Simulation summary

r²SCAN gives NiRh2Zn4 (I4/mmm, no. 139) a field gradient Vzz (Ni) of 0.06 ×10²¹ V/m², a field gradient's asymmetry (Ni) of 0.00, a quadrupole coupling size (Ni) of 0.227 MHz, a highest NQR line (Ni) of 0.113 MHz, a field gradient Vzz (Rh) of -3.06 ×10²¹ V/m² and a field gradient's asymmetry (Rh) of 0.96.